HSE06 run on β-Ga2O3 (C2/m), germanium–carbon complex (Ge_Ga–C_O), in its lowest form at each charge (remark: not checked against measurements) finished: relaxation volume (charge -1, Fermi level at the valence band top) = 8.0 Å³, relaxation volume (charge -1, Fermi level at the conduction band bottom) = 0.5 Å³, slope of the formation energy with tensile biaxial strain in the (001) plane (charge -1, Fermi level at the valence band top) = -143 meV/%, slope of the formation energy with tensile strain under uniaxial stress along [100] (charge -1, Fermi level at the valence band top) = -63 meV/%
RPBE//rev-vdW-DF2 run on AlI on Al/Co-terminated CoAl(110) in the presence of preadsorbed oxygen (6.6 × 10¹⁴ atoms/cm²), 0.91 nm² cell (remark: the same calculation in rev-vdW-DF2 missed its lab check on clean surfaces) finished: adsorption energy (negative if bound) = -3.21 eV, change in adsorption energy from the clean surface (positive if weaker) = -0.55 eV
B3LYP-D4/C-PCM with 12 explicit outer waters run on dication [Ba(NH3)(H2O)8]²⁺ in water, capped square antiprismatic, singlet finished: number of hydrogen bonds accepted from the outer waters = 7
r2SCAN ΔSCF run on 4H-SiC (P63mc), Be on Si's site next to Ge on Si's site, 4H polytype, charge -2, on the Si site with 4 C at 1.89 to 1.90 Å, atom: Be with 4 C at 1.87 to 1.92 Å, part of the defect (remark: such values missed their lab check, which had only other elements) finished: core-level Be 1s binding-energy shift (relative to Be on Si's site at charge -2) = -0.07 eV
r²SCAN run on TaB2 (P6/mmm), V migration by the vacancy mechanism, on Ta's site, paired with a vacancy of Ta finished: Bader charge of V (at the transition state) = 1.09 e, magnetic moment of V (at the transition state) = 0 μB, relaxation volume (at the transition state) = 0.5 Å³, shortest V-B distance (at the transition state) = 2.20 Å, shortest V-Ta distance (at the transition state) = 2.49 Å
rev-vdW-DF2//r2SCAN+rVV10 run on SiO2(101) surface (α-cristobalite) bearing 4.9 OH/nm² as single silanols, reaction O-WF5* + H2 → O-WHF4* + HF (co-reactant's ligand exchange; following O-H* + WF6 → O-WF5* + HF; the grafted W is bonded to one O of the surface), 1.63 nm² cell (remark: r2SCAN+rVV10 missed its lab check on barriers) finished: activation barrier (from the adsorbed state) = 1.71 eV, transition-state energy (relative to the separated reactants) = 1.64 eV, reverse barrier (from the adsorbed products) = 0.56 eV, overall barrier (largest rise from any state to a later one, desorption included) = 1.71 eV
r²SCAN run on Zn-doped Si3Ge (P-4m2, 6.25% of Ge sites substituted, 7.5×10²⁰ cm⁻³), ordered alloy, periodic array of neutral dopants, at the undoped r2SCAN lattice, no spin-orbit coupling (remark: the same calculation in HSE06 missed its lab check) finished: optical effective mass along c (undoped host with as many holes in rigid bands) = 0.374 m_e, optical effective mass perpendicular to c (undoped host with as many holes in rigid bands) = 0.373 m_e
LAK on r2SCAN geometries run on amorphous In-Ga-Zn oxide (In:Ga:Zn = 1:2:1), H atom (neighbours Ga at 1.65 Å (which has 4 O), Zn at 1.79 Å (4 O); nearest O at 2.35 and 2.36 Å) at an O vacancy with one H 3.3 Å away (charge -1; as H on metal; the missing O was bonded to 2 Ga and 1 Zn; the metals nearest to the vacant site are In at 1.5 Å, Ga at 1.8 Å, Zn at 2.1 Å, In at 3.2 Å and Ga at 3.3 Å) (remark: such values missed their lab check, which had only other elements; a learned potential made the glass; metals trap two of the electrons, and in HSE06 such forms are almost never as stable as charge +1) finished: quadrupole coupling C_Q of ²H = 0.069 MHz, field-gradient asymmetry η = 0.18
PBEsol on r2SCAN+rVV10 geometries run on Ta impurity replacing Hf at the 180° DW on (100) in the polar o-phase (Pca2_1) of HfO2, with the tetragonal pattern reversed and the polar layers in register, charge +1, defect at (0, 0, 0) of the non-polar parent's cell, one defect per 51 Å² of wall (remark: not checked against measurements; uncorrected for its images' field, which can attract the wall) finished: binding energy to the wall (positive if they attract) = 0.075 eV, size of its energy difference between the two domains = 0.002 eV
PBEsol run on interfacial Ga in the Mo(110)/Ti-TiN(111) coincidence interface (Ti-terminated TiN), one solute atom per 0.98 nm², matched at 14:13 surface cells, rotated by 0.8°, TiN strained by 0.2% and -2.7% (remark: the same calculation in r2SCAN missed its lab check; an idealized interface, with no sites tried inside the TiN) finished: Rice-Wang change in the work of separation per solute atom (negative if embrittling) (solute on the TiN fracture surface) = 0.04 eV
HSE06 on r2SCAN geometries run on amorphous In-Zn mixed oxide with a molar In-to-Zn ratio of 5:1, In atom (bonded to 6 O at 2.06 to 2.61 Å), defect-free, quenched sample 4 (remark: such values missed their lab check, which had only other elements; a learned potential made the glass) finished: quadrupole coupling C_Q of ¹¹⁵In = 156 MHz
r²SCAN run on O-doped 4H-SiC (P6₃mc, 1.3×10²¹ cm⁻³, 2.78% of Si sites substituted), periodic array of neutral dopants, site beside 4 C (hexagonal), at the undoped r2SCAN lattice, site symmetry m, no spin-orbit coupling (remark: not checked against measurements; another form is close in energy, and other methods may prefer it) finished: shift on doping of the fourth-lowest level into which the valence band edge splits (minority spin) = 0.187 eV, spectral weight of the fourth-lowest level into which the valence band edge splits (minority spin) = 35 %